First-principles data

Crystal, Case, Functional, Remark, Quadrupole coupling C_Q of ⁷¹Ga [MHz]
amorphous InGaZnO4, "Ga atom (bonded to 4 O; 2.81 Å from the defect) at an O vacancy holding two H (charge 0; as two H on metals; the missing O was bonded to 2 In and 1 Ga; nearest metals In at 2.0 Å, Ga at 2.0 Å, In at 2.9 Å, Ga at 3.6 Å and Ga at 3.9 Å)", LAK on r²SCAN geometries, such values missed their lab check; a learned potential made the glass; includes a lasting rearrangement of the glass, -8.4